{"formula": "monoclinic Ca2O6SnZr", "sg": "Pm", "xc": "SevenNet-l3i5 (machine-learned potential)", "lowest optical phonon at the zone centre (negative if imaginary) [cm⁻¹]": 45.12}
{"formula": "monoclinic As4GeSnTe8", "sg": "C2/m", "xc": "B1WC", "remark": "doubtful", "calculated band gap [eV]": 0.53}
{"formula": "rhombohedral CGaTi2", "sg": "R3m", "xc": "r²SCAN", "elastic constant C13 [GPa]": 62.97, "elastic constant C33 [GPa]": 290.3, "elastic constant C44 [GPa]": 99.13, "Poisson's ratio (Hill average)": 0.196, "longitudinal speed of sound in a polycrystal [km/s]": 7.429, "transverse speed of sound in a polycrystal [km/s]": 4.568}
{"formula": "monoclinic strontium scandate", "sg": "C2/m", "xc": "r2SCAN0", "calculated band gap [eV]": 5.76}
{"formula": "orthorhombic Hg2MgTe3", "sg": "Cmc21", "xc": "GGA-PBEsol", "volume [Å³/atom]": 34.2}
{"formula": "orthorhombic Ca4Cu5Sn2Zn", "sg": "Amm2", "xc": "r²SCAN", "density of states within about 0.4 eV of the Fermi level [states/eV per atom]": 0.415}
{"formula": "rhombohedral Hf2Se6Zr", "sg": "R-3", "xc": "r2SCAN+D3(BJ)", "volume [Å³/atom]": 25.2}
{"formula": "PbZnS2O8", "sg": "P-3", "xc": "TASK", "calculated smallest direct gap [eV]": 6.674}
{"formula": "tetragonal Ge2Os2Sc", "sg": "I4/mmm", "xc": "PBEsol+SOC", "density of states within about 0.2 eV of the Fermi level [states/eV per atom]": 0.717}
{"formula": "orthorhombic O8Pb3SrV2", "sg": "Amm2", "xc": "GGA-PBEsol", "net moment [μB/atom]": 0.12}
{"formula": "tetragonal CdO3Pb2", "sg": "I4/mmm", "xc": "TASK", "hole mass (harmonic mean over directions) [m_e]": 0.485}
{"formula": "Sr2SnS3", "sg": "C2/m", "xc": "r²SCAN", "mean electron mass [m_e]": 0.44}
{"formula": "monoclinic AuC2Pd5", "sg": "C2", "xc": "r2SCAN-L", "density of states within about 0.2 eV of the Fermi level [states/eV per atom]": 0.327}
{"formula": "Zn4GeTeSe4", "sg": "I4/m", "xc": "r²SCAN", "density [g/cm³]": 6.359, "mean distance to the nearest neighbour [Å]": 2.606, "lattice constant a [Å]": 8.562, "lattice constant c [Å]": 5.541, "mean distance from the Zn site to its 6 nearest neighbours [Å]": 2.723}
{"formula": "rhombohedral Co4Si3Zn", "sg": "R3", "case": "-2.4% biaxial strain in the (0001) plane", "xc": "GGA-PBEsol", "calculated band gap [eV]": 0.00}
{"formula": "PdCuO2", "sg": "R-3m", "xc": "AM05", "density of states within about 0.2 eV of the Fermi level [states/eV per atom]": 0.775, "mean Fermi velocity [10⁵ m/s]": 3.079}
{"formula": "tetragonal Ag2Al4CoTa", "sg": "P4/mmm", "xc": "LDA", "volume [Å³/atom]": 14.7}
{"formula": "cubic Ba2BiO6Sc", "sg": "Fm-3m", "xc": "LDA", "remark": "doubtful: it includes the strain energy of another functional's geometry", "energy of formation [eV/atom]": -2.79}
{"formula": "rhombohedral As4In5Sb", "sg": "R-3m", "xc": "PET-OMAD-S (machine-learned potential)", "lowest optical phonon at the zone centre (negative if imaginary) [cm⁻¹]": 40.11}
{"formula": "Pd5Cu3", "sg": "P4/mmm", "case": "on the lattice of Au5Cu3", "xc": "LDA", "calculated band gap [eV]": 0.00}
{"formula": "trigonal Al3Rh2", "sg": "P-3m1", "xc": "HSE", "remark": "doubtful: it includes the strain energy of another functional's geometry", "energy of formation [eV/atom]": -1.02}
{"formula": "tetragonal Ag4Ba3CaF4Se2Te2", "sg": "I4mm", "case": "+2.4% biaxial strain in the (001) plane", "xc": "r2SCAN0", "calculated smallest direct gap [eV]": 2.843}
{"formula": "tetragonal Ag4Sr", "sg": "I4/mmm", "case": "+0.8% biaxial strain in the (100) plane", "xc": "PET-MAD-S 1.6 (machine-learned potential)", "energy relative to the unstrained cell [meV/atom]": 0.474, "mean in-plane stress, positive in tension [GPa]": 0.383}
{"formula": "V3GaC", "sg": "Cmcm", "xc": "GGA-PBEsol", "energy of formation [eV/atom]": -0.46}
{"formula": "tetragonal BeMgSe2", "sg": "I-42d", "xc": "r²SCAN", "volume [Å³/atom]": 21.3}
{"formula": "TiPd4Ge3", "sg": "I4/mmm", "xc": "optB88-vdW", "density of states within about 0.2 eV of the Fermi level [states/eV per atom]": 0.417}
{"formula": "rhombohedral B4CCl6O", "sg": "R3m", "case": "+1.5% shear strain between [0001] and [11-20]", "xc": "PBEsol+D3(BJ)", "remark": "doubtful: the result may have an error that comes from the set-up or the analysis", "mean electron mass [m_e]": 2.83}
{"formula": "tetragonal Ta4W", "sg": "I4/m", "xc": "GAM", "volume [Å³/atom]": 17.8}
{"formula": "hexagonal indium(I) sulfide", "sg": "P63/mmc", "xc": "PET-OMat-S (machine-learned potential)", "remark": "doubtful: it relaxed to a cell whose proportions differ from the given one's by over 8%", "volume [Å³/atom]": 28.5}
{"formula": "cubic Au2GaMg", "sg": "Fm-3m", "xc": "HSE", "remark": "without LO-TO splitting", "top optical phonon [cm-1]": 230}
{"formula": "orthorhombic SSn3", "sg": "Pmm2", "case": "+3% biaxial strain in the (001) plane", "xc": "r²SCAN", "lattice constant a [Å]": 4.367, "lattice constant b [Å]": 6.040, "lattice constant c [Å]": 4.257, "density [g/cm³]": 5.741, "mean distance to the nearest neighbour [Å]": 2.842, "shortest distance from Sn to its first shell of neighbours [Å]": 2.687}
{"formula": "orthorhombic Mo3S8V", "sg": "Cmcm", "xc": "optB88-vdW", "remark": "doubtful: it includes the strain energy of another functional's geometry", "energy relative to the Pmm2 order [meV/atom]": 1.963}